Crystal	Space group	System	Functional	Result
4H-BaO3Ru	-	-	PBEsol+DMFT	max. long-lived d moment (PM state) 0.742 μ_B; largest unscreened (instantaneous) d-shell local moment 1.684 μ_B; quasiparticle mass renormalization 1.807
Br2Pd	P42/mnm, No. 136	-	PBEsol+DMFT	max. long-lived d moment (PM state) 0.140 μ_B; largest unscreened (instantaneous) d-shell local moment 0.965 μ_B
HfIr2Mn	Fm-3m, No. 225	-	PBEsol+DMFT	max. long-lived d moment (PM state) 4.018 μ_B; largest unscreened (instantaneous) d-shell local moment 4.110 μ_B
Al2CrMn	-	(110) film, ~10 Å thick	PBEsol+DMFT	max. long-lived d moment (PM state) 0.469 μ_B; largest unscreened (instantaneous) d-shell local moment 2.098 μ_B; quasiparticle mass renormalization 1.382